Within PBE0, Ag₂In₄BiSbTe₄ (C222) is found to have a calculated energy band gap of 0.77 eV.

CoNi₂Cd (P4/mmm) was studied in PET-OMat-S (machine-learned potential) (remark: without LO-TO splitting), where its highest Γ-point phonon frequency equals 255 1/cm.

Within r²SCAN, Sc3InGa2N6 (Amm2) is found to have a calculated smallest valence-to-conduction band gap at the same k-point of 1.319 eV.

Within MACE-MPA-0 (machine-learned potential), W3Mo4 (Fmm2) (at 6 GPa) is found to have a mean atomic volume of 15.6 Å3/atom.

Within GW (G0W0@r2SCAN), LiSe (Cmce) is found to have a calculated energy band gap of 2.70 eV.

Within TM, Sr₂FeZnO₆ (Fm3̄m) (under an applied pressure of 9 GPa) is found to have a calculated energy band gap of 0.00 eV.

Zr₂MnCu (Immm) was studied in optB88-vdW (remark: doubtful: it includes the strain energy of another functional's geometry), where its energy per atom referenced to the P4/mmm-ordered phase with 33% unlike pairs equals 20.64 meV/atom.

ordered In₀.₂Ga₀.₈P₀.₄As₀.₆ (Imm2) (-3% uniaxial deformation along [010]) was studied in GLLB-SC, where its effective mass of electrons equals 0.07 m_e.

Within vdW-DF3-opt2, AuS (gold monosulfide) (P2₁/c) is found to have a heat of formation of -0.11 eV atom⁻¹.

Within HSE06+D3(BJ), ordered GeSSe₀.₅Te₀.₅ (Pm) is found to have an electronic density of states near the Fermi level (within about 0.2 eV) of 0.209 states/eV per atom.

Cd₄HgZnSe₆ (P3m1) was studied in SG4, where its mean atomic volume equals 27.4 Å3/atom.

SrCuNiP₂ (F222) (chemically ordered, F222) was studied in PET-OMat-S (machine-learned potential), where its mean atomic volume equals 16.0 Å3/atom.

Within MACE-MPA-0 (machine-learned potential), Bi₂SO₆ (Cmce) is found to have a heat of formation of -1.06 eV atom⁻¹.

Na₆CdS₄ (P6₃mc) (with the lattice vectors of Na₆FeS₄) was studied in r²SCAN, where its mean nearest-neighbour distance equals 2.601 Å and its average nearest-neighbor distance at the 4-coordinate Cd site equals 2.499 Å.

Within HSE06, RbPbI₃ (rubidium triiodoplumbate) (R3̄c) is found to have a volumetric mass density of 4.614 g/cm^3, a mean nearest-neighbour distance of 3.307 Å, a unit cell dimension a of 8.918 Å, a unit cell dimension c of 21.11 Å and an average nearest-neighbor distance at the 2-coordinate I site of 3.215 Å.

Within r2SCAN+D3(BJ), C₁₀H₁₈Br₂N₄S₂Sn (P1̄) (under an applied pressure of 6 GPa) (remark: doubtful: the cells may differ in a second way, such as a distortion that only some of them made, so their differences needn't come from the stated change) is found to have a lowest zone-center optical phonon frequency (negative if imaginary) of 63.86 1/cm.